We ran HSE06 on interstitial H (charge 0; as H on metal; nearest metals Zn at 1.6 Å, In at 2.0 Å, Zn at 2.5 Å, Zn at 2.7 Å and Ga at 3.0 Å) in InGaZnO₄ with an amorphous structure (remark: not checked against measurements; a learned potential made the glass; the structure isn't a minimum in HSE06) and found that its energy relative to the mean of the two neighbouring charge states, positive if this form is never stable, counting only the hydride at -1 is 2.21 eV.